We ran HSE03 on HfTiMnNi [P4mm, #99] and found that its density of states within about 0.2 eV of the Fermi level is 0.516 states/eV per atom and its mean Fermi velocity is 4.002 10⁵ m/s. When Hf$_2$Ge [I4/mcm, #140] (+4.5% shear, axes [001] and [110]) is calculated with r2SCAN meta-GGA, the density of states within about 0.2 eV of the Fermi level is 0.328 states/eV per atom, the energy relative to the unstrained cell is 14.43 meV/atom and the shear stress is 5.353 GPa. We ran optB86b-vdW on Sr2PtPd3 [R-3m] and found that its density of states within about 0.2 eV of the Fermi level is 0.540 states/eV per atom. When PdNiGe [P4/nmm, #129] is calculated with r2SCAN meta-GGA, the density of states within about 0.2 eV of the Fermi level is 0.161 states/eV per atom, the Drude plasma energy (mean over directions) is 3.423 eV, the Drude plasma energy (in the basal plane) is 3.473 eV, the Drude plasma energy (along c) is 3.320 eV, the resistivity times mean free path, ρλ (mean over directions) is 27.37 10⁻¹⁶ Ω m² and the resistivity times mean free path, ρλ (in the basal plane) is 25.91 10⁻¹⁶ Ω m².